Compound; Symmetry; System; Theory; Remark; Result; experimental value
MgZn2Te3; P31m, #157; -; PBEsol; -; "minimum optical phonon frequency ω_min at the Γ point (imaginary modes negative) 37.70 1/cm; orientation-averaged phonon thermal conductivity at 300 K 7.802 W/m-K; lattice thermal conductivity κ_⊥ (normal to c) at 300 K 7.539 W/m-K; κ_ph ∥ c at 300 K 8.330 W/m-K; average κ_L at 300 K (isotopically pure) 7.995 W/m-K"; -
YNbGe; P4/nmm, #129; -; PBEsol; without LO-TO splitting; top zone-centre optical mode 248 1/cm; -
Na3Au3H4F2; Cm, #8; -; PBEsol; -; mean distance between the Na site and its first-shell neighbors 2.283 Å; -
bcc tantalum metal; -; -; PBEsol; -; "EPC constant λ 0.949; 300 K electron mean free path 3.647 nm"; electron–phonon coupling constant 0.65 (empirical value)
thiogallate-type cadmium aluminum selenide; -; -; r2SCAN; -; "minimum optical phonon frequency ω_min at the Γ point (imaginary modes negative) 66.77 1/cm; average high-frequency dielectric constant 5.529; n_∞ (orientational average) 2.351; optical birefringence (extraordinary minus ordinary) -0.023"; -
Li2SrSnTe2Se2; Fmm2; -; r2SCAN+D3(BJ)-ATM; -; electron effective mass 0.41 m₀; -
LaRuZnB2; I-4m2, #119; -; HSE12s; -; calculated bandgap energy 0.00 eV; -
TiSiC2; P-4m2; -1.5% uniaxial strain along [110]; r2SCAN; -; ⟨ε_⊥⟩ 0.610 %; -
SrPtAs; I4_1md, #109; -; OFR2; doubtful: it includes the strain energy of another functional's geometry; formation energy per atom -1.08 eV/atom; -
NiLa3O; Pm-3m; -; HSE12s; -; calculated bandgap energy 0.00 eV; -
Bi2S2BrI; Pmm2, #25; -; r2SCAN+D4+SOC; -; atomic volume 33.4 Å3/atom; -
thortveitite-type scandium digermanate; -; -; SevenNet-0 (machine-learned potential); -; formation energy per atom -2.59 eV/atom; -
InBiS2; R3m, #160; -; r2SCAN; -; atomic volume 27.7 Å3/atom; -
Zr6InZn; Pm-3, #200; -; WC; -; calculated bandgap energy 0.00 eV; -
Mg6Se5O; P31m; -; r2SCAN-L; -; electron effective mass 0.24 m₀; -
RbK3N4F2; Cm, #8; P = 15 GPa; r2SCAN; -; atomic volume 14.2 Å3/atom; -
V4WRu; Cmmm, #65; -; r2SCAN; -; N(E) within ~0.2 eV of E_F 0.483 states/eV per atom; -
MgB2C2; Pnnm, #58; -; SCAN0; -; calculated minimum direct energy gap 3.524 eV; -
CaVB4; P6/mmm, #191; -; PBEsol+DMFT; -; "highest long-lived on-site d-electron moment in the paramagnetic (PM) phase 0.177 μB; largest unscreened (instantaneous) d-shell local moment 1.772 μB; quasiparticle mass renormalisation 1.125"; -
BaTiN2; P4/nmm, #129; -; HSE06; -; bulk elastic modulus 110 GPa; -
TiO2; C2/m; -; PBEsol; -; "minimum optical phonon frequency ω_min at the Γ point (imaginary modes negative) 136.0 1/cm; average high-frequency dielectric constant 6.172; n_∞ (orientational average) 2.484"; "TiO2 (phase not stated): refractive index 2.584 (single crystal); TiO2 (rutile, P42/mnm): electronic permittivity 7 (single crystal, direction not clearly stated)"
Y2O2Se (yttrium oxyselenide); P-3m1, #164; under uniaxial strain of -3% in the [11-20] direction, other dimensions fixed; r2SCAN; -; "mean nearest-neighbor separation 2.383 Å; minimum first-shell coordination distance d_min of Y 2.247 Å; distance from Y to its farthest first-shell neighbor 2.284 Å"; -
TaAgAl; P4/nmm, #129; -; rMS-RPBEl; -; N(E) within ~0.2 eV of E_F 0.472 states/eV per atom; -
Ge3S5Se; R3, #146; -; vdW-DF2; -; formation energy per atom -0.16 eV/atom; -